Within a fit to the RPA's screening (on r2SCAN's bands), Ga2TeS2 (I41md) is found to have an inverse screening length μ of 1.21 Å⁻¹.